DFT results

Na2HfO3 [#12] was studied in PBE, where its ρ_calc equals 5.94 g/cm³, its energy relative to competing phases equals -125 meV per atom and its E_coh equals 5.58 eV atom⁻¹.
Within r2SCAN, Na2Pb3 [#213] is found to have a computed band gap of 0.00 eV.